Calculated properties

HfO2 in Pca21, defect pair of a Ti dopant on a Hf site and an O-site vacancy, charge -1, spin 1/2, on the O site with 4 Hf at a mean 2.18 Å, about C1 symmetry, nucleus: Hf with 6 O at 2.05 to 2.22 Å, 3.35 Å from the atom with the most spin, mean of 2 alike
functional: PBEsol on HSE06 geometries
remark: the electron may be partly the host's own
net spin on the atom (in its Voronoi cell): 0.015 electrons